| crystal | symmetry | system | theory | remark | result | measured |
|---|---|---|---|---|---|---|
| monoclinic AuSb | P2_1/m | - | TM | - | electronic DOS in a window of about ±0.4 eV centered on the Fermi energy 0.414 states/eV per atom | - |
| La2Ir5B4 | Fmmm | neutral Ir vacancy (site 1 of 3), 33-atom cell, from the pure elements | HSE06 | doubtful: it includes the strain energy of another functional's geometry | ΔEf 4.23 eV | - |
| orthorhombic LaRu2Sb2 | Cmme | Pt_Ru center (5-fold site), 1-in-12 replacement | r2SCAN | - | electronic DOS in a window of about ±0.4 eV centered on the Fermi energy 0.546 states/eV per atom | - |
| NiAs-type AlP | P63/mmc | Rh substituting for Al, 1 in 24 | HSE06 | - | electronic DOS in a window of about ±0.4 eV centered on the Fermi energy 0.095 states/eV per atom | - |
| Au6Cu7 | R-3m | Li substituting for Au (16-fold site), 1 in 24 | r2SCAN+SOC | - | electronic DOS in a window of about ±0.4 eV centered on the Fermi energy 0.298 states/eV per atom | - |
| MgYAl | - | (10-10) film, ca. 9 Å thick, outermost yttrium exchanged for scandium | PBEsol | - | mean nearest-neighbour (NN) spacing 2.892 Å; out-of-plane distance between the outermost atoms 7.221 Å; nearest-neighbour distance from a substitution site to the rest of the slab 2.758 Å | - |
| A-type Y2O3 | P-3m1 | Mn substituting for Y, 1 in 12 | HSE06 | doubtful | computed largest gap near EF 2.524 eV | undoped Y2O3 (Ia-3): band gap 5.6 eV (approximate value) |
| tetragonal Cd2InVAs4 | I-4 | Ti_V center, 1-in-4 replacement | PBEsol | - | lattice parameter a 5.986 Å; unit-cell parameter c 11.62 Å; ⟨dNN⟩ (dopant site, 4-fold coordination) 2.437 Å; lattice volume change on a per-atom basis 0.851 % | - |